DFT results

r2SCAN+rVV10 run on glassy Sb-Te-Ge (31 at.% Te and 26 at.% Ge, balance Sb) (remark: a learned potential made the glass; its conductivities tend to be high) finished: Cahill-Pohl minimum thermal conductivity at 300 K = 0.30 W/(m K), Cahill-Pohl minimum thermal conductivity at high temperature = 0.30 W/(m K), longitudinal speed of sound = 2.58 km/s, transverse speed of sound = 1.42 km/s
r2SCAN+rVV10 run on amorphous As41Ge24Te27Se8 (remark: a learned potential made the glass; its conductivities tend to be high) finished: Cahill-Pohl minimum thermal conductivity at 300 K = 0.31 W/(m K), Cahill-Pohl minimum thermal conductivity at high temperature = 0.32 W/(m K), longitudinal speed of sound = 2.58 km/s, transverse speed of sound = 1.43 km/s
r2SCAN+rVV10 run on glassy ZrHfBaON (20 at.% Zr, 14 at.% Hf, 3 at.% Ba, 47.3 at.% O and 15.8 at.% N) (remark: a learned potential made the glass) finished: Cahill-Pohl minimum thermal conductivity at 300 K = 0.92 W/(m K), Cahill-Pohl minimum thermal conductivity at high temperature = 1.0 W/(m K), longitudinal speed of sound = 5.18 km/s, transverse speed of sound = 2.65 km/s
r2SCAN+rVV10 run on glassy indium hafnium oxide (Hf/(In+Hf) = 0.26) (remark: a learned potential made the glass) finished: Cahill-Pohl minimum thermal conductivity at 300 K = 0.87 W/(m K), Cahill-Pohl minimum thermal conductivity at high temperature = 0.97 W/(m K), longitudinal speed of sound = 4.81 km/s, transverse speed of sound = 2.40 km/s